Relaxed structures from a DFT study of I on S's site in Ge4SeS3 (P-1)

They can include metastable forms and reference structures, such as a clean host or a free molecule. Learned potentials proposed many of the starting structures, and made any amorphous part.

A periodic cell (Ge32IS23Se8, charge +1), relaxed in r2SCAN+rVV10:
64
Lattice="2.3529 -11.3034 -0.0003 -11.5463 -0.0593 -0.0006 -3.515 2.8268 -10.6645" pbc="T T T"
Ge -12.577 -7.437 -9.495
Ge -6.868 -7.414 -9.427
Ge -10.296 -4.618 -9.38
Ge -4.537 -4.597 -9.357
Ge -8.036 -1.795 -9.434
Ge -2.236 -1.767 -9.442
Ge -11.442 1.003 -9.395
Ge -5.695 0.973 -9.423
S -3.439 -7.859 -9.168
S -9.216 -7.866 -9.122
S -12.686 -5.026 -9.098
S -6.921 -5.002 -9.077
S -10.406 -2.207 -9.1
S -4.626 -2.197 -9.108
S -13.836 0.596 -9.124
S -8.084 0.623 -9.09
S -5.157 0.642 -7.073
Se -6.352 -7.791 -6.956
Se -0.579 -7.757 -7.01
S -9.777 -5.035 -7.024
S -3.995 -5.006 -7.023
S -10.929 0.613 -7.025
Se -7.533 -2.138 -6.94
Se -1.761 -2.114 -6.935
Ge -2.778 1.015 -6.782
Ge -9.626 -7.436 -6.743
Ge -3.862 -7.389 -6.748
Ge -7.409 -4.661 -6.703
Ge -1.606 -4.633 -6.733
Ge -10.789 -1.791 -6.72
Ge -5.019 -1.75 -6.73
Ge -8.562 0.977 -6.735
Ge -7.696 -6.801 -3.969
Ge -11.051 -3.871 -3.962
Ge -5.305 -3.85 -3.978
Ge -9.886 -9.562 -3.933
Ge -4.576 -9.551 -3.947
Ge -1.957 -6.391 -3.941
Ge -8.906 -1.18 -3.947
Ge -3.071 -1.141 -3.94
I -1.768 -9.174 -3.768
Se -5.187 -6.377 -3.763
Se -10.981 -6.375 -3.737
S -8.688 -3.558 -3.654
Se -12.134 -0.767 -3.744
Se -6.439 -0.714 -3.74
S -7.485 -9.215 -3.648
S -2.915 -3.54 -3.639
S -4.658 -9.154 -1.577
S -8.077 -6.363 -1.602
S -2.318 -6.31 -1.57
S -5.791 -3.517 -1.612
S -0.014 -3.482 -1.588
S -9.271 -0.718 -1.572
S 1.276 -9.152 -1.529
S -3.453 -0.794 -1.531
Ge -4.716 -6.722 -1.255
Ge -8.173 -3.941 -1.298
Ge -7.031 -9.598 -1.244
Ge -10.443 -6.786 -1.227
Ge -2.397 -3.89 -1.244
Ge -11.634 -1.139 -1.235
Ge -5.857 -1.109 -1.237
Ge -0.969 -9.776 -0.773

A periodic cell (Ge32IS23Se8, charge +1), relaxed in r2SCAN+rVV10:
64
Lattice="2.3529 -11.3034 -0.0003 -11.5463 -0.0593 -0.0006 -3.515 2.8268 -10.6645" pbc="T T T"
Ge -6.864 -7.413 -9.467
Ge -1.042 -7.762 -9.41
Ge -7.951 -1.744 -9.401
Ge -2.292 -1.699 -9.436
Ge -11.491 1.009 -9.378
Ge -9.892 -4.631 -9.307
Ge -4.542 -4.583 -9.315
Ge -5.726 0.988 -9.334
S -9.227 -7.876 -9.098
S -3.42 -7.913 -9.081
I -12.695 -5.021 -9.13
S -6.959 -4.985 -9.057
S -10.285 -2.255 -9.089
S -4.636 -2.175 -9.073
S -8.105 0.649 -9.063
S -13.898 0.657 -9.036
Se -6.352 -7.792 -6.967
S -9.713 -5.063 -6.953
S -10.944 0.591 -7.026
S -5.187 0.636 -6.975
Se -0.569 -7.766 -6.908
S -4.127 -4.986 -6.919
Se -7.504 -2.135 -6.906
Se -1.768 -2.007 -6.903
Ge -9.579 -7.491 -6.71
Ge -3.852 -7.41 -6.698
Ge -10.774 -1.808 -6.715
Ge -5.007 -1.752 -6.683
Ge -8.583 0.991 -6.695
Ge -7.347 -4.662 -6.636
Ge -2.815 1.014 -6.621
Ge -1.935 -4.401 -6.066
Ge -9.898 -9.556 -4.016
Ge -4.156 -9.512 -3.993
Ge -7.684 -6.79 -4.01
Ge -1.918 -6.756 -3.96
Ge -11.066 -3.894 -3.98
Ge -5.39 -3.872 -4.01
Ge -8.869 -1.112 -3.992
Ge -3.098 -1.031 -4.014
Se -10.955 -6.419 -3.802
Se -5.178 -6.387 -3.763
S -2.968 -3.48 -3.769
Se -12.132 -0.775 -3.765
S -7.527 -9.184 -3.702
S -1.776 -9.14 -3.694
S -8.707 -3.523 -3.696
Se -6.365 -0.727 -3.749
S 1.157 -9.145 -1.663
S -8.086 -6.354 -1.652
S -4.626 -9.16 -1.62
S -2.305 -6.314 -1.6
S -5.781 -3.522 -1.635
S -0.015 -3.501 -1.619
S -9.265 -0.695 -1.618
S -3.479 -0.672 -1.631
Ge -7.025 -9.569 -1.341
Ge -1.218 -9.556 -1.337
Ge -10.467 -6.781 -1.333
Ge -4.694 -6.745 -1.283
Ge -8.177 -3.945 -1.339
Ge -2.39 -3.909 -1.334
Ge -11.631 -1.13 -1.289
Ge -5.85 -1.105 -1.269

A periodic cell (Ge32IS23Se8, charge +1), relaxed in r2SCAN+rVV10:
64
Lattice="2.3529 -11.3034 -0.0003 -11.5463 -0.0593 -0.0006 -3.515 2.8268 -10.6645" pbc="T T T"
Ge -1.123 -7.378 -9.457
Ge -6.865 -7.412 -9.406
Ge -8.014 -1.794 -9.389
Ge -2.27 -1.752 -9.396
Ge -10.291 -4.647 -9.321
Ge -4.523 -4.617 -9.273
Ge -11.473 1.009 -9.345
Ge -5.697 1.029 -9.323
S -9.237 -7.872 -9.058
S -3.472 -7.839 -9.086
S -12.704 -5.039 -9.064
S -10.394 -2.23 -9.057
S -6.922 -5.01 -9.004
S -4.628 -2.191 -9.011
S -13.865 0.606 -9.045
S -8.082 0.632 -9.044
S -9.785 -5.044 -6.977
S -10.938 0.601 -6.995
S -5.169 0.647 -6.98
Se -6.355 -7.809 -6.914
Se -0.558 -7.797 -6.905
S -4.004 -5.016 -6.943
Se -7.534 -2.146 -6.894
Se -1.742 -2.131 -6.901
Ge -9.574 -7.442 -6.687
Ge -3.863 -7.427 -6.725
Ge -1.626 -4.637 -6.698
Ge -10.775 -1.8 -6.685
Ge -5.029 -1.757 -6.658
Ge -8.568 0.967 -6.674
Ge -2.79 0.966 -6.678
Ge -7.409 -4.663 -6.647
Ge -1.652 -6.963 -4.492
Ge -9.905 -9.54 -3.998
Ge -4.136 -9.52 -3.976
Ge -7.674 -6.795 -4.041
Ge -11.105 -3.886 -3.961
Ge -5.356 -3.838 -3.964
Ge -8.858 -1.134 -3.963
Ge -3.094 -1.052 -4.027
Se -10.841 -6.413 -3.769
Se -5.177 -6.379 -3.765
Se -12.121 -0.746 -3.765
S -1.727 -9.26 -3.722
S -7.536 -9.198 -3.697
S -2.967 -3.455 -3.698
Se -6.352 -0.731 -3.713
S -8.737 -3.53 -3.638
S -4.704 -9.155 -1.596
S 1.175 -9.149 -1.6
S -8.019 -6.373 -1.619
S -5.798 -3.517 -1.583
S -0.079 -3.394 -1.587
S -9.246 -0.711 -1.593
S -3.451 -0.71 -1.606
I -2.283 -6.318 -1.505
Ge -7.062 -9.617 -1.334
Ge -1.198 -9.586 -1.324
Ge -10.4 -6.803 -1.251
Ge -5.055 -6.792 -1.273
Ge -8.18 -3.947 -1.283
Ge -2.482 -3.502 -1.334
Ge -11.61 -1.06 -1.268
Ge -5.844 -1.104 -1.221

A periodic cell (Ge72IS53Se18, charge +1), relaxed in r2SCAN+rVV10:
144
Lattice="6.8548 8.5378 -10.6638 6.9353 8.5062 10.6651 10.3842 -8.4173 -10.6642" pbc="T T T"
Ge 14.563 1.168 -17.397
Ge 13.874 -0.96 -14.603
Ge 16.454 2.232 -14.601
Ge 13.093 4.746 -14.633
Ge 18.893 4.824 -14.611
Se 14.327 -3.437 -14.374
I 16.647 -0.555 -14.403
Se 13.23 2.209 -14.406
Se 18.977 2.304 -14.379
S 15.47 5.106 -14.308
S 21.254 5.153 -14.323
S 10.323 2.222 -12.257
S 12.601 5.048 -12.266
S 11.461 -3.441 -12.23
S 13.708 -0.591 -12.231
S 16.068 2.309 -12.229
S 18.373 5.113 -12.24
Ge 10.212 4.646 -11.974
Ge 11.33 -1.017 -11.917
Ge 13.676 1.853 -11.916
Ge 15.979 4.727 -11.922
Ge 12.539 7.464 -11.913
Ge 18.309 7.522 -11.899
Ge 10.482 -7.323 -9.458
Ge 12.822 -4.519 -9.374
Ge 9.307 -1.673 -9.417
Ge 15.057 -1.639 -9.4
Ge 11.637 1.145 -9.361
Ge 8.147 3.961 -9.424
Ge 13.9 4.006 -9.418
Ge 19.685 4.03 -9.432
Ge 10.477 6.784 -9.372
Ge 16.227 6.825 -9.361
Ge 22 6.858 -9.398
Ge 17.397 1.192 -9.346
S 10.433 -4.902 -9.088
S 12.706 -2.088 -9.088
S 9.253 0.743 -9.07
S 15.019 0.773 -9.069
S 11.528 3.564 -9.081
S 17.301 3.594 -9.09
S 8.084 6.382 -9.12
S 13.841 6.42 -9.071
S 19.612 6.444 -9.088
S 10.362 9.206 -9.093
S 16.126 9.245 -9.08
S 21.897 9.28 -9.093
S 5.214 6.345 -7.053
S 7.568 -4.963 -7.01
S 6.387 0.698 -7.005
S 12.154 0.722 -7.003
S 10.981 6.374 -7.006
S 16.758 6.4 -7.005
Se 7.44 9.233 -6.983
Se 9.794 -2.077 -6.931
Se 8.613 3.58 -6.929
Se 14.384 3.614 -6.934
Se 13.204 9.258 -6.934
Se 18.985 9.286 -6.94
Ge 7.592 6.7 -6.772
Ge 9.938 -4.602 -6.728
Ge 6.516 -1.705 -6.714
Ge 12.3 -1.679 -6.706
Ge 8.759 1.054 -6.701
Ge 14.519 1.092 -6.691
Ge 5.354 3.953 -6.732
Ge 11.121 3.972 -6.711
Ge 16.892 4 -6.707
Ge 13.351 6.733 -6.7
Ge 19.128 6.759 -6.726
Ge 9.939 9.611 -6.728
Ge 15.71 9.659 -6.714
Ge 8.479 -1.021 -3.957
Ge 5.061 1.848 -3.967
Ge 10.826 1.892 -3.963
Ge 16.583 1.906 -3.959
Ge 13.044 4.649 -3.957
Ge 15.415 7.551 -3.96
Ge 11.885 10.297 -3.954
Ge 17.649 10.318 -3.961
Ge 14.256 13.215 -3.96
Ge 14.242 -0.986 -3.949
Ge 7.296 4.572 -3.917
Ge 18.776 4.631 -3.936
Ge 9.693 7.533 -3.912
Se 5.199 -0.673 -3.744
Se 10.979 -0.628 -3.732
S 7.442 2.177 -3.657
S 13.195 2.249 -3.664
S 18.955 2.245 -3.66
Se 9.793 5.007 -3.726
Se 15.547 5.034 -3.728
S 12.061 7.893 -3.655
Se 14.388 10.691 -3.736
S 16.631 13.568 -3.667
S 17.798 7.913 -3.641
S 2.286 -0.671 -1.592
S 8.059 -0.647 -1.588
S 13.827 -0.589 -1.583
S 4.551 2.164 -1.601
S 10.339 2.204 -1.588
S 16.096 2.228 -1.59
S 12.655 5.05 -1.581
S 14.947 7.875 -1.592
S 11.476 10.719 -1.588
S 13.765 13.526 -1.597
S 6.911 4.894 -1.507
S 9.282 7.843 -1.507
Ge 2.167 1.746 -1.305
Ge 7.956 1.775 -1.292
Ge 13.713 1.83 -1.303
Ge 12.56 7.471 -1.29
Ge 11.378 13.14 -1.301
Ge 13.701 15.943 -1.252
Ge 4.504 4.567 -1.22
Ge 10.29 4.611 -1.241
Ge 16.027 4.64 -1.234
Ge 9.114 10.272 -1.222
Ge 14.884 10.292 -1.247
Ge 7.048 7.208 -0.713
Ge 5.876 1.095 1.238
Ge 11.646 1.147 1.236
Ge 10.56 6.819 1.212
Ge 8.208 3.85 1.27
Ge 13.979 3.966 1.297
Ge 12.825 9.626 1.295
S 8.136 6.335 1.511
S 5.821 3.516 1.59
S 11.59 3.563 1.591
S 13.872 6.389 1.587
S 10.436 9.221 1.59
S 12.704 12.04 1.572
S 2.958 3.48 3.649
S 8.716 3.53 3.64
Se 5.186 6.373 3.722
Se 10.937 6.406 3.712
S 7.55 9.168 3.651
Se 9.78 12.053 3.719
Ge 7.67 6.787 3.937
Ge 5.327 3.831 3.957
Ge 11.091 3.881 3.951
Ge 9.938 9.53 3.957
Ge 9.631 7.433 6.711
Se 6.362 7.805 6.92

A periodic cell (Ge32IS23Se8, charge +1), relaxed in HSE06:
64
Lattice="2.3529 -11.3034 -0.0003 -11.5463 -0.0593 -0.0006 -3.515 2.8268 -10.6645" pbc="T T T"
Ge -12.578 -7.425 -9.486
Ge -6.883 -7.405 -9.416
Ge -10.301 -4.618 -9.381
Ge -8.05 -1.788 -9.426
Ge -2.25 -1.757 -9.435
Ge -11.456 1.007 -9.394
Ge -5.706 0.972 -9.422
Ge -4.549 -4.588 -9.35
S -3.437 -7.858 -9.169
S -9.223 -7.866 -9.113
S -12.689 -5.017 -9.098
S -6.927 -4.996 -9.075
S -10.415 -2.211 -9.092
S -4.633 -2.194 -9.102
S -13.846 0.604 -9.122
S -8.093 0.627 -9.089
S -5.162 0.652 -7.082
Se -6.37 -7.792 -6.954
Se -0.596 -7.757 -7.008
S -9.78 -5.029 -7.035
S -3.998 -4.997 -7.03
S -10.938 0.617 -7.039
Se -7.545 -2.137 -6.941
Se -1.772 -2.111 -6.941
Ge -3.88 -7.375 -6.758
Ge -2.787 1.013 -6.788
Ge -9.642 -7.424 -6.746
Ge -7.418 -4.661 -6.71
Ge -1.613 -4.63 -6.743
Ge -10.801 -1.782 -6.723
Ge -5.034 -1.737 -6.735
Ge -8.577 0.973 -6.742
Ge -7.683 -6.804 -3.965
Ge -11.051 -3.871 -3.954
Ge -5.299 -3.851 -3.968
Ge -9.881 -9.561 -3.916
Ge -4.551 -9.559 -3.945
Ge -1.94 -6.402 -3.947
Ge -8.896 -1.18 -3.943
Ge -3.063 -1.142 -3.932
I -1.751 -9.192 -3.775
Se -5.171 -6.38 -3.762
Se -10.966 -6.382 -3.732
Se -12.127 -0.767 -3.737
Se -6.42 -0.722 -3.732
S -7.491 -9.212 -3.641
S -8.692 -3.556 -3.644
S -2.918 -3.535 -3.633
S -4.655 -9.165 -1.586
S -8.065 -6.361 -1.607
S -2.311 -6.305 -1.584
S -5.787 -3.528 -1.611
S -0.009 -3.488 -1.588
S -9.262 -0.717 -1.578
S 1.287 -9.163 -1.517
S -3.44 -0.799 -1.527
Ge -7.026 -9.602 -1.258
Ge -4.699 -6.734 -1.266
Ge -8.167 -3.944 -1.3
Ge -2.389 -3.891 -1.257
Ge -10.425 -6.797 -1.233
Ge -11.618 -1.148 -1.243
Ge -5.84 -1.121 -1.239
Ge -0.951 -9.789 -0.761

A periodic cell (Ge32IS23Se8, net moment 1 μB), relaxed in HSE06:
64
Lattice="2.3529 -11.3034 -0.0003 -11.5463 -0.0593 -0.0006 -3.515 2.8268 -10.6645" pbc="T T T"
Ge -12.566 -7.429 -9.496
Ge -6.853 -7.406 -9.404
Ge -10.29 -4.631 -9.37
Ge -8.043 -1.785 -9.417
Ge -2.245 -1.756 -9.43
Ge -11.443 1.022 -9.402
Ge -5.688 1.003 -9.42
Ge -4.527 -4.603 -9.336
S -3.419 -7.845 -9.174
S -9.2 -7.862 -9.109
S -12.674 -5.02 -9.095
S -6.907 -4.997 -9.071
S -10.41 -2.213 -9.098
S -4.628 -2.197 -9.109
S -13.838 0.609 -9.124
S -8.08 0.633 -9.087
S -5.153 0.645 -7.081
Se -0.583 -7.766 -7.016
S -9.764 -5.04 -7.015
S -3.978 -5.016 -7.003
S -10.933 0.619 -7.046
Se -6.358 -7.788 -6.939
Se -7.534 -2.145 -6.929
Se -1.76 -2.121 -6.929
Ge -2.772 1.004 -6.782
Ge -9.611 -7.439 -6.72
Ge -3.833 -7.395 -6.695
Ge -7.396 -4.677 -6.691
Ge -1.588 -4.65 -6.725
Ge -10.79 -1.783 -6.73
Ge -5.018 -1.747 -6.739
Ge -8.565 0.977 -6.736
Ge -4.545 -9.539 -3.956
Ge -7.725 -6.759 -3.99
Ge -1.977 -6.303 -3.999
Ge -11.076 -3.857 -3.975
Ge -5.332 -3.827 -3.98
Ge -9.913 -9.533 -3.933
Ge -8.906 -1.178 -3.942
Ge -3.082 -1.121 -3.932
I -1.738 -9.181 -3.79
Se -10.963 -6.368 -3.762
Se -5.186 -6.365 -3.781
Se -12.13 -0.759 -3.754
S -7.514 -9.182 -3.683
Se -6.422 -0.717 -3.741
S -8.693 -3.557 -3.647
S -2.932 -3.534 -3.64
S -4.669 -9.164 -1.593
S -8.097 -6.365 -1.61
S -2.332 -6.304 -1.612
S -5.807 -3.531 -1.613
S -0.028 -3.501 -1.598
S -9.275 -0.713 -1.584
S 1.278 -9.17 -1.525
S -3.439 -0.813 -1.53
Ge -7.046 -9.583 -1.298
Ge -10.465 -6.795 -1.259
Ge -4.719 -6.726 -1.286
Ge -8.196 -3.956 -1.304
Ge -2.419 -3.904 -1.26
Ge -11.639 -1.16 -1.265
Ge -5.849 -1.129 -1.25
Ge -0.967 -9.791 -0.803

A periodic cell (Ge32IS23Se8, charge +1), relaxed in DD-RSH-CAM:
64
Lattice="2.3529 -11.3034 -0.0003 -11.5463 -0.0593 -0.0006 -3.515 2.8268 -10.6645" pbc="T T T"
Ge -12.58 -7.425 -9.498
Ge -6.885 -7.405 -9.426
Ge -10.301 -4.62 -9.387
Ge -4.547 -4.589 -9.355
Ge -8.052 -1.788 -9.435
Ge -2.251 -1.757 -9.446
Ge -11.454 1.004 -9.401
Ge -5.704 0.969 -9.429
S -3.439 -7.86 -9.168
S -9.226 -7.867 -9.117
S -12.691 -5.015 -9.103
S -6.928 -4.994 -9.08
S -10.418 -2.211 -9.095
S -4.635 -2.194 -9.105
S -13.847 0.605 -9.128
S -8.094 0.628 -9.092
S -5.16 0.651 -7.083
Se -6.373 -7.79 -6.956
Se -0.598 -7.754 -7.011
S -9.78 -5.03 -7.034
S -3.997 -4.997 -7.029
S -10.937 0.616 -7.038
Se -7.547 -2.135 -6.942
Se -1.775 -2.109 -6.941
Ge -3.879 -7.376 -6.75
Ge -2.784 1.012 -6.786
Ge -9.64 -7.425 -6.743
Ge -7.417 -4.662 -6.707
Ge -1.611 -4.631 -6.741
Ge -10.799 -1.783 -6.719
Ge -5.031 -1.738 -6.73
Ge -8.575 0.972 -6.74
Ge -7.685 -6.803 -3.97
Ge -1.945 -6.398 -3.951
Ge -11.052 -3.871 -3.957
Ge -5.301 -3.849 -3.971
Ge -9.881 -9.559 -3.918
Ge -4.559 -9.557 -3.949
Ge -8.898 -1.179 -3.947
Ge -3.065 -1.143 -3.936
I -1.75 -9.194 -3.774
Se -5.169 -6.381 -3.761
Se -10.966 -6.385 -3.733
Se -12.125 -0.768 -3.737
Se -6.419 -0.723 -3.732
S -7.489 -9.212 -3.641
S -8.692 -3.556 -3.644
S -2.918 -3.537 -3.632
S -4.654 -9.164 -1.581
S -8.063 -6.36 -1.605
S -2.309 -6.305 -1.58
S -5.786 -3.529 -1.606
S -0.008 -3.49 -1.584
S -9.259 -0.717 -1.575
S 1.289 -9.163 -1.512
S -3.437 -0.801 -1.525
Ge -4.698 -6.733 -1.255
Ge -8.167 -3.942 -1.293
Ge -7.025 -9.6 -1.25
Ge -10.424 -6.796 -1.225
Ge -2.391 -3.89 -1.249
Ge -11.616 -1.148 -1.234
Ge -5.838 -1.12 -1.232
Ge -0.953 -9.787 -0.752

A periodic cell (Ge32IS23Se8, net moment 1 μB), relaxed in DD-RSH-CAM:
64
Lattice="2.3529 -11.3034 -0.0003 -11.5463 -0.0593 -0.0006 -3.515 2.8268 -10.6645" pbc="T T T"
Ge -12.567 -7.429 -9.506
Ge -6.855 -7.406 -9.413
Ge -10.289 -4.632 -9.375
Ge -8.045 -1.786 -9.425
Ge -2.245 -1.757 -9.439
Ge -11.441 1.02 -9.407
Ge -5.686 1 -9.426
Ge -4.525 -4.602 -9.339
S -3.421 -7.847 -9.172
S -9.203 -7.862 -9.114
S -12.675 -5.018 -9.101
S -6.907 -4.995 -9.077
S -10.413 -2.213 -9.102
S -4.629 -2.195 -9.113
S -13.839 0.61 -9.129
S -8.081 0.633 -9.092
S -5.152 0.644 -7.08
Se -0.584 -7.764 -7.019
S -9.765 -5.04 -7.014
S -3.978 -5.016 -7.002
S -10.933 0.618 -7.044
Se -6.359 -7.787 -6.94
Se -7.536 -2.143 -6.927
Se -1.763 -2.119 -6.928
Ge -2.769 1.002 -6.781
Ge -9.608 -7.44 -6.718
Ge -3.832 -7.396 -6.691
Ge -7.394 -4.679 -6.688
Ge -1.585 -4.652 -6.723
Ge -10.787 -1.785 -6.726
Ge -5.015 -1.75 -6.735
Ge -8.563 0.974 -6.734
Ge -4.554 -9.537 -3.959
Ge -7.726 -6.758 -3.993
Ge -1.981 -6.303 -3.998
Ge -11.076 -3.853 -3.979
Ge -5.335 -3.824 -3.983
Ge -9.912 -9.532 -3.935
Ge -8.909 -1.176 -3.946
Ge -3.085 -1.123 -3.937
I -1.738 -9.184 -3.791
Se -10.963 -6.367 -3.766
Se -5.184 -6.365 -3.782
Se -12.129 -0.76 -3.754
S -7.513 -9.182 -3.684
Se -6.42 -0.717 -3.742
S -8.692 -3.556 -3.648
S -2.932 -3.536 -3.64
S -4.669 -9.165 -1.589
S -8.096 -6.364 -1.607
S -2.332 -6.304 -1.603
S -5.806 -3.533 -1.608
S -0.027 -3.501 -1.594
S -9.272 -0.712 -1.581
S 1.279 -9.171 -1.52
S -3.436 -0.814 -1.528
Ge -7.047 -9.581 -1.293
Ge -10.464 -6.795 -1.252
Ge -4.72 -6.726 -1.277
Ge -8.197 -3.953 -1.299
Ge -2.419 -3.902 -1.253
Ge -11.637 -1.159 -1.257
Ge -5.848 -1.129 -1.242
Ge -0.969 -9.789 -0.791
